| Formula | Space group | System | Functional | Remark | Result |
|---|---|---|---|---|---|
| HfZrO4 (HZO) | Pc | (La_Zr–La_Zr) defect complex, polar orthorhombic phase, Hf and Zr in alternate (001) planes, charge -1, spin 1/2, about C1 symmetry, nucleus: O with 1 O at 2.06 Å, 1 Hf at 2.08 Å, 1 Zr at 2.12 Å and 1 La at 2.30 Å, with the most spin | DD-PBE0 on HSE06 geometries | this charge is never the stable one | ¹⁷O isotropic hyperfine coupling constant -56.8 MHz; uniaxial hyperfine constant b of the oxygen-17 nucleus (A∥ = a + 2b) -84.6 MHz; ¹⁷O quadrupolar coupling constant CQ -8.55 MHz; spin density integrated over the atom's Voronoi cell 0.511 electrons |
| baddeleyite-type hafnium dioxide | - | (Y_Hf–Cu_i) defect complex, charge +1, spin 1/2, about C1 symmetry, nucleus: O with 1 Cu at 1.90 Å, 2 Hf at 2.13 to 2.14 Å and 1 Y at 2.30 Å, 1.9 Å from the atom with the most spin | HSE06 hybrid DFT | - | ¹⁷O isotropic hyperfine coupling constant -30.9 MHz; uniaxial hyperfine constant b of the oxygen-17 nucleus (A∥ = a + 2b) -16.5 MHz; spin density integrated over the atom's Voronoi cell 0.090 electrons; s contribution to the site's PAW-sphere spin magnetisation 0.004 electrons; p-orbital spin population in the atom's PAW sphere 0.077 electrons |
| zircon-type hafnium orthosilicate | - | (Si_Hf–H_i) defect complex, charge 0, spin 1/2, about C1 symmetry, nucleus: O with 1 Si at 1.61 Å and 1 Hf at 2.05 Å, 2.47 Å from the atom with the most spin | PBEsol on HSE06 geometries | this charge is never the stable one | ¹⁷O isotropic hyperfine coupling constant -24.0 MHz; uniaxial hyperfine constant b of the oxygen-17 nucleus (A∥ = a + 2b) -6.30 MHz; ¹⁷O quadrupolar coupling constant CQ -2.91 MHz; spin density integrated over the atom's Voronoi cell 0.046 electrons |
| MgO (magnesia) | - | (B_Mg–V_O) defect complex, charge +2, spin 1/2, about Cs symmetry, nucleus: O with 6 Mg at 2.08 to 2.13 Å, 2.08 Å from the atom with the most spin, mean of 2 alike | DD-PBE0 on HSE06 geometries | - | ¹⁷O isotropic hyperfine coupling constant -19.4 MHz; uniaxial hyperfine constant b of the oxygen-17 nucleus (A∥ = a + 2b) -3.40 MHz; ¹⁷O quadrupolar coupling constant CQ -0.46 MHz; spin density integrated over the atom's Voronoi cell 0.023 electrons |
| alpha-quartz SiO2 | P3221 | Zr on Si's site next to Zr on Si's site, charge +1, spin 1/2, about C1 symmetry, nucleus: O with 1 Si at 1.62 Å and 1 Zr at 1.90 Å, 2.51 Å from the atom with the most spin | HSE06 hybrid DFT | - | ¹⁷O isotropic hyperfine coupling constant -6.73 MHz; uniaxial hyperfine constant b of the oxygen-17 nucleus (A∥ = a + 2b) -7.90 MHz; ¹⁷O quadrupolar coupling constant CQ -2.67 MHz; ηQ 0.36; spin density integrated over the atom's Voronoi cell 0.042 electrons; s contribution to the site's PAW-sphere spin magnetisation 0.001 electrons |
| α-aluminium oxide | - | (Ga_Al–V_O) defect complex, charge +1, spin 1/2, about C1 symmetry, nucleus: O with 3 Al at 1.85 to 1.98 Å and 1 Ga at 2.03 Å, 2.03 Å from the atom with the most spin | PBEsol on HSE06 geometries | this charge is never the stable one | ¹⁷O isotropic hyperfine coupling constant -20.8 MHz; uniaxial hyperfine constant b of the oxygen-17 nucleus (A∥ = a + 2b) -7.93 MHz; ¹⁷O quadrupolar coupling constant CQ 1.88 MHz; spin density integrated over the atom's Voronoi cell 0.053 electrons |
| monoclinic zirconium oxide | - | point defect Ag_Zr, charge -2, spin 1/2, about C1 symmetry, nucleus: O with 3 Zr at 2.09 to 2.22 Å and 1 Ag at 2.12 Å, 2.12 Å from the atom with the most spin | r2SCAN on HSE06 geometries | in a test radical the isotropic part was over 25% off the all-electron value | ¹⁷O isotropic hyperfine coupling constant -42.4 MHz; uniaxial hyperfine constant b of the oxygen-17 nucleus (A∥ = a + 2b) -14.6 MHz |
| ZnO (zinc(II) oxide) | - | (Ag_Zn–V_O) defect complex, charge 0, spin 1/2, about Cs symmetry, nucleus: O with 4 Zn at 1.94 to 2.00 Å, 4.35 Å from the atom with the most spin, mean of 2 alike | r2SCAN on HSE06 geometries | this charge is never the stable one; in a test radical the isotropic part was over 25% off the all-electron value | ¹⁷O isotropic hyperfine coupling constant -9.95 MHz; uniaxial hyperfine constant b of the oxygen-17 nucleus (A∥ = a + 2b) -4.16 MHz |
| β-gallia | C2/m | (Fe_Ga–Ge_Ga) defect complex, charge 0, spin 2, on the Ga site with 4 O at a mean 1.84 Å and the Ga site with 6 O at a mean 2.00 Å, about C1 symmetry, nucleus: O with 2 Ga at 1.81 Å and 1 Fe at 2.00 Å, 2.0 Å from the atom with the most spin | PBEsol on HSE06 geometries | - | ¹⁷O isotropic hyperfine coupling constant -15.5 MHz; uniaxial hyperfine constant b of the oxygen-17 nucleus (A∥ = a + 2b) -1.21 MHz; ¹⁷O quadrupolar coupling constant CQ 5.68 MHz; spin density integrated over the atom's Voronoi cell 0.092 electrons |
| cubic yttrium(III) oxide | Ia-3 | point defect Sb_Y, charge +1, spin 1/2, on the Y site with 6 O at a mean 2.28 Å, about C3 symmetry, nucleus: O with 1 Sb at 2.22 Å and 3 Y at 2.29 to 2.35 Å, 2.22 Å from the atom with the most spin, mean of 3 alike | DD-PBE0 on HSE06 geometries | this charge is never the stable one | ¹⁷O isotropic hyperfine coupling constant -80.1 MHz; uniaxial hyperfine constant b of the oxygen-17 nucleus (A∥ = a + 2b) -17.9 MHz; ¹⁷O quadrupolar coupling constant CQ -3.95 MHz; spin density integrated over the atom's Voronoi cell 0.120 electrons |
| rutile germanium oxide | - | (Al_Ge–Ga_Ge) defect complex, charge 0, spin 1, about Cs symmetry, nucleus: O with 1 Ge at 1.95 Å, 1 Al at 2.00 Å and 1 Ga at 2.06 Å, with the most spin | PBEsol on HSE06 geometries | not a gapped ground state in this method | ¹⁷O isotropic hyperfine coupling constant -10.5 MHz; uniaxial hyperfine constant b of the oxygen-17 nucleus (A∥ = a + 2b) -38.9 MHz; ¹⁷O quadrupolar coupling constant CQ -4.81 MHz; spin density integrated over the atom's Voronoi cell 0.522 electrons |
| zircon-type ZrSiO4 | - | (La_Zr–H_i) defect complex, charge -1, spin 1/2, about C1 symmetry, nucleus: O with 1 Si at 1.61 Å and 2 Zr at 2.18 to 2.21 Å, 2.21 Å from the atom with the most spin | r2SCAN on HSE06 geometries | this charge is never the stable one; in a test radical the isotropic part was over 25% off the all-electron value | ¹⁷O isotropic hyperfine coupling constant 1.26 MHz; uniaxial hyperfine constant b of the oxygen-17 nucleus (A∥ = a + 2b) -1.61 MHz |
| hexagonal La2O3 | P-3m1 | Zr on La's site next to a vacancy of O, charge -2, spin 3/2, on the O site with 4 La at a mean 2.39 Å, about C3v symmetry, nucleus: O with 4 La at 2.34 to 2.49 Å, 5.9 Å from the atom with the most spin | DD-PBE0 on HSE06 geometries | - | ¹⁷O isotropic hyperfine coupling constant -2.20 MHz; uniaxial hyperfine constant b of the oxygen-17 nucleus (A∥ = a + 2b) -0.23 MHz; ¹⁷O quadrupolar coupling constant CQ -0.68 MHz; spin density integrated over the atom's Voronoi cell 0.006 electrons |
| anatase titania | - | vanadium atom occupying a Ti lattice site, charge +2, spin 1/2, about C1 symmetry, nucleus: O with 2 Ti at 2.07 to 2.23 Å and 1 V at 2.09 Å, with the most spin | HSE06 hybrid DFT | a lower, rearranged state exists | ¹⁷O isotropic hyperfine coupling constant -51.5 MHz; uniaxial hyperfine constant b of the oxygen-17 nucleus (A∥ = a + 2b) -130 MHz; ¹⁷O quadrupolar coupling constant CQ -14.0 MHz; ηQ 0.26; spin density integrated over the atom's Voronoi cell 0.890 electrons; s contribution to the site's PAW-sphere spin magnetisation 0.013 electrons |